{"compound": "fluorinated wurtzite ZnO(10-10), with 11.9 F per nm²", "system": "O atom (bonded to C, and to 2 Zn of the surface) of intact adsorbed acetic acid, coverage 0.75 per nm²", "method": "r2SCAN on r2SCAN+rVV10 geometries", "remark": "the surface is metastable, as it has a lower form", "ground-state partial charge on O from Bader analysis [e]": -1.26, "Bader charge on O in the core-hole state, including the charge of the hole [e]": -0.75, "gain in QTAIM electron population of the adsorbate due to the core hole (exaggerates the charge transfer)": 0.21}
{"compound": "alpha-Al2O3", "system": "C incorporated on the O sublattice paired with Zn incorporated on the Al sublattice, charge +1, atom: O with 1 C at 1.57 Å, 2 Al at 1.84 to 1.94 Å and 1 Zn at 2.23 Å, 1.6 Å from the defect", "method": "DFT-r2SCAN", "ground-state q_Bader(O) [e]": -1.37, "Bader charge difference Δq of O (defective minus pristine crystal) [e]": 0.31}
{"compound": "HfZrO4", "space_group": "Pc", "system": "N on O's site next to Si on Hf's site, polar orthorhombic phase, Hf and Zr in alternate (001) planes, charge +3, on the O site with 2 Hf at 2.04 to 2.13 Å and 1 Zr at 2.17 Å", "method": "DFT-r2SCAN", "atoms-in-molecules (AIM) charge of one oxygen atom 3.6 Å from the defect's center [e]": -1.36, "atoms-in-molecules (AIM) charge of one oxygen atom 3.7 Å from the defect's center [e]": -1.32, "atoms-in-molecules (AIM) charge of one oxygen atom 4.0 Å from the defect's center [e]": -1.33}
{"compound": "OH-terminated m-HfO2(001) (7.6 bridging OH nm⁻²)", "system": "surface O atom (bonded to O and 3 Hf; 2.2 Å below the adsorbate-free surface's top heavy atom) beside reacted F2 (split into 2 × F (on Hf)), coverage 0.95 per nm²", "method": "r2SCAN on r2SCAN+rVV10 geometries", "remark": "other products may be lower; less sure, as electrons probably drifted into a level that the hole pulls down", "Bader charge on O in the core-hole state, including the charge of the hole [e]": -0.40}
{"compound": "pristine β-Ga2O3(010)", "system": "surface O atom (bonded to 2 Ga, and to Zr of the adsorbate; 0.1 Å below the adsorbate-free surface's top heavy atom; one of 2 alike) beside reacted ZrCl4 (split into Cl3Zr (on Ga and O) and Cl (on Ga)), coverage 0.73 per nm²", "method": "r2SCAN on r2SCAN+rVV10 geometries", "remark": "the surface is metastable, as it has a lower form; other products may be lower", "ground-state partial charge on O from Bader analysis [e]": -1.30, "Bader charge on O in the core-hole state, including the charge of the hole [e]": -0.80}
{"compound": "baddeleyite (ZrO2)", "system": "F incorporated on the O sublattice paired with Y incorporated on the Zr sublattice, charge 0, on the O site with 3 Zr at 2.05 to 2.16 Å", "method": "DFT-r2SCAN", "atoms-in-molecules (AIM) charge of one oxygen atom 3.1 Å from the defect's center [e]": -1.31, "atoms-in-molecules (AIM) charge of one oxygen atom 3.3 Å from the defect's center [e]": -1.36, "average Bader charge of 2 O atoms 3.4 Å from the defect center [e]": -1.36, "mean net Bader charge of 2 oxygen atoms located 3.6 Å from the center of the defect (algebraically lower of 2 site types there) [e]": -1.33, "Bader charge on a single O atom at 3.6 Å from the defect centre, the higher of 2 distinct values there [e]": -1.30, "atoms-in-molecules (AIM) charge of one oxygen atom 4.8 Å from the defect's center [e]": -1.35}
{"compound": "zircon (ZrSiO4)", "system": "F incorporated on the O sublattice paired with P incorporated on the Si sublattice, charge 0, atom: O with 1 P at 1.57 Å and 2 Zr at 2.24 to 2.27 Å, 1.6 Å from the defect", "method": "DFT-r2SCAN", "ground-state q_Bader(O) [e]": -1.47, "Bader charge difference Δq of O (defective minus pristine crystal) [e]": 0.01}
{"compound": "α-cristobalite SiO2(101) with 4.9 Q³ silanols/nm²", "system": "surface O atom (bonded to Si, and to N of the adsorbate; 0.1 Å above the adsorbate-free surface's top heavy atom) beside reacted atomic N (turned into NH (with H from the slab, on O)), coverage 0.61 per nm²", "method": "r2SCAN on r2SCAN+rVV10 geometries", "remark": "other products may be lower", "ground-state partial charge on O from Bader analysis [e]": -0.94, "Bader charge on O in the core-hole state, including the charge of the hole [e]": -0.54, "ground-state local spin moment of O [μB]": 0.16, "local spin moment ms(O) with the core hole present [μB]": 0.05}
{"compound": "A-type La2O3", "system": "Y incorporated on the La sublattice paired with an O self-interstitial, charge +2, on the O site with 4 La at 2.37 to 2.45 Å, atom: O with 1 O at 1.48 Å and 5 La at 2.54 to 3.03 Å, bonded to the defect's own O", "method": "DFT-r2SCAN", "ground-state q_Bader(O) [e]": -0.77, "Bader charge difference Δq of O (defective minus pristine crystal) [e]": 0.67}
{"compound": "pristine β-Si3N4(0001)", "system": "O atom (bonded to H and O; donating an H bond to N) of intact adsorbed H2O2, coverage 0.67 per nm²", "method": "r2SCAN on r2SCAN+rVV10 geometries", "remark": "the surface is metastable, as it has a lower form; at best metastable, as a reacted form is lower", "ground-state partial charge on O from Bader analysis [e]": -0.54}
{"compound": "uncovered (111) face of rhodium", "system": "O atom (in Cl2MoO; bonded to Mo, and to Rh of the surface) of reacted MoOCl4 (split into Cl2MoO (on Rh) and 2 × Cl (on Rh)), coverage 1.01 per nm²", "method": "r2SCAN on r2SCAN+rVV10 geometries", "remark": "other products may be lower", "ground-state partial charge on O from Bader analysis [e]": -0.83, "Bader charge on O in the core-hole state, including the charge of the hole [e]": -0.61, "gain in QTAIM electron population of the adsorbate due to the core hole (exaggerates the charge transfer)": 0.90}
{"compound": "adsorbate-free In2O3(111) in the bixbyite structure", "system": "O atom (in CHO2; bonded to C, and to In of the surface; one of 2 alike) of reacted HCOOH (split into CHO2 (on In) and H (on O)), coverage 0.56 per nm²", "method": "r2SCAN on r2SCAN+rVV10 geometries", "remark": "other products may be lower", "ground-state partial charge on O from Bader analysis [e]": -1.27, "Bader charge on O in the core-hole state, including the charge of the hole [e]": -0.73, "gain in QTAIM electron population of the adsorbate due to the core hole (exaggerates the charge transfer)": 0.20, "max–min spread in initial-state O 1s chemical shifts among like atoms [eV]": 0.05}